near-interface O vacancy with S incorporated in an amorphous Al2O3/bixbyite In2O3(001) stack, 0.1 Å into the a-Al2O3 from interface 1 | TASK (remark: one site in one model; the same calculation in HSE06 missed its lab check) | thermodynamic charge transition level ε(+2/0) above the valence-band maximum of bixbyite In2O3 0.86 eV